Simulation summary

Task: estimate the DFT-r2SCAN result for beryllium copper lead selenide (BeCu2PbSe4) (Ama2, orthorhombic) (+4.5% shear strain between [010] and [001]).
Answer: DOS within ~0.4 eV of E_F 0.412 states/eV per atom, E_strained − E_unstrained 3.818 meV per atom and shear stress component 1.108 GPa

Q: What does DFT-r2SCAN give for Co5Ni2Si2Ge2 (P3m1, trigonal)?
A: The cell volume per atom is 11.7 A^3/atom.

Task: estimate the DFT-PBEsol result for In4NAs3 (Pmm2, orthorhombic).
Answer: calculated energy band gap 0.00 eV

Q: What does r²SCAN+D3(BJ) give for Lu2GeTe (I-42d, tetragonal)?
A: The calculated energy band gap is 0.65 eV.

Task: estimate the DFT-PBEsol result for intermetallic MnRu2PtNi4 (P4/mmm, tetragonal).
Answer: G_Hill 113.3 GPa, Young's modulus E in the Hill approximation 294.8 GPa, elastic constant C11 353.3 GPa, elastic constant C12 194.4 GPa, elastic constant C13 200.8 GPa and elastic constant C33 324.2 GPa

Task: estimate the DFT-HSE06 result for intermetallic Ta3TiV2Pt2 (I4mm, tetragonal).
Answer: calculated energy band gap 0.00 eV

Task: estimate the DFT (LDA) result for SiGeS4 (I-4) (-3% biaxial strain in the (100) plane).
Answer: calculated energy band gap 2.36 eV

Q: What does SevenNet-0 (machine-learned potential) give for Cu2HPSe4 (P1, triclinic)?
A: The E_f is -0.11 eV per atom.

Task: estimate the DFT-r2SCAN result for BeZnHg3Te5 (Pm) (-3% biaxial strain in the (001) plane).
Answer: cell volume per atom 30.2 A^3/atom

Task: estimate the EAM (force field) result for PtTi4Al5 (P4/m) (remark: doubtful: it relaxed to a cell whose proportions differ from the given one's by over 8%).
Answer: cell volume per atom 17.2 A^3/atom

Task: estimate the DFT-PBEsol result for lanthanum manganese antimonide (La3MnSb5) (P63/mcm, hexagonal).
Answer: DOS within ~0.4 eV of E_F 0.511 states/eV per atom, spin polarisation in the vicinity of the Fermi level 16.41 % and largest on-site spin moment 3.203 Bohr magnetons

Task: estimate the PET-OMat-S (machine-learned potential) result for cesium chromium bromide (Cs2CrBr6) (Fm-3m, cubic) (+3% uniaxial strain along [110]).
Answer: cell volume per atom 37.1 A^3/atom

Task: estimate the PET-MAD-S 1.6 (machine-learned potential) result for ZnSiSe (P3m1, trigonal).
Answer: elastic constant C44 34.36 GPa, Poisson's ratio (Voigt–Reuss–Hill average) 0.272, longitudinal sound velocity v_l (polycrystalline) 4.633 km s⁻¹, polycrystalline shear wave velocity 2.593 km s⁻¹ and Debye temperature from elastic constants 326.7 K

Q: What does DFT-PBEsol give for In4BiAs2Sb (C2, monoclinic)?
A: The total-energy difference E − E(ordered P-4m2) is 0.574 meV per atom.

Q: What does SevenNet-0 (machine-learned potential) give for Pb3CdSe2Te2 (R-3m, rhombohedral)?
A: The lowest Γ-point phonon frequency excluding acoustic modes (imaginary reported as negative) is 33.54 cm-1.

Task: estimate the mBEEF result for intermetallic Fe6Pd5Ni (Immm, orthorhombic).
Answer: total magnetic moment per atom 1.75 Bohr magnetons per atom

Q: What does rVV10 give for monoclinic CBr4 (C2/c, monoclinic) (at 2 GPa)?
A: The calculated energy band gap is 2.26 eV.

Task: estimate the rVV10 result for NbPt4Se8Te2 (P3m1) (at 0.5 GPa).
Answer: cell volume per atom 23.0 A^3/atom

Task: estimate the M06 result for niobium iridium silicide (NbIrSi) (F-43m, cubic).
Answer: calculated energy band gap 1.86 eV

Q: What does DFT-PBEsol give for intermetallic BaMgAg2Al (F222, orthorhombic) (F222 order)?
A: The DOS within ~0.4 eV of E_F is 0.580 states/eV per atom and the total-energy difference E − E(ordered I-4m2) is -0.987 meV per atom.

Q: What does DFT-PBEsol give for magnesium zinc oxide (MgZn2O3) (I-4m2, tetragonal) (+2% biaxial strain in the (110) plane, other dimensions held) (remark: doubtful)?
A: The ε_s is 9.0.

Q: What does HSE06+D3(BJ) give for ScAs3Se4Te2 (Cm, monoclinic)?
A: The calculated minimum direct band gap is 0.955 eV.

Q: What does DFT (LDA) give for magnesium gallium tin oxide (MgGa2SnO6) (R3, rhombohedral)?
A: The conduction-band effective mass is 0.24 m_e.

Q: What does Stillinger-Weber (force field) give for ordered Hg0.5Zn0.5S0.5Te0.5 (R3m, rhombohedral) (remark: without LO-TO splitting)?
A: The top zone-centre optical mode is 400 cm-1.

Task: estimate the DFT-r2SCAN result for GaB2NP2 (P3m1, trigonal).
Answer: cell volume per atom 11.8 A^3/atom

Task: estimate the MACE-MPA-0 (machine-learned potential) result for Si3Ge5 (R3m) (-1.5% biaxial strain in the (0001) plane).
Answer: cell volume per atom 21.7 A^3/atom

Q: What does PBEsol+DMFT give for MnFe2Co4Pd2 (P3m1)?
A: The largest local d moment surviving at long times in the paramagnet is 2.141 Bohr magnetons and the largest instantaneous d-electron local moment is 2.685 Bohr magnetons.

Q: What does MS1 give for intermetallic ZrTi6Sn4 (R-3m, rhombohedral)?
A: The DOS within ~0.4 eV of E_F is 0.989 states/eV per atom.

Q: What does DFT-r2SCAN give for intermetallic Mg3Y2CuAu (Amm2, orthorhombic)?
A: The maximum first-shell Y–neighbour separation r_max is 2.995 Å.

Task: estimate the WC result for ordered Pb2HgSe2.5Te0.5 (P-3m1, trigonal).
Answer: DOS within ~0.4 eV of E_F 0.233 states/eV per atom

Q: What does DFT-HSE06 give for ZnInAsSe (R3m, rhombohedral)?
A: The calculated minimum direct band gap is 1.044 eV and the median optical transition energy is 5.231 eV.

Q: What does DFT-HSE06 give for ordered Ba0.75Sr0.25O (Amm2, orthorhombic)?
A: The lattice parameter along the a axis is 4.246 Å, the b-axis length is 9.979 Å, the length of lattice vector c is 9.796 Å, the ρ_calc is 4.510 g/cc and the mean nearest-neighbour (NN) spacing is 2.487 Å.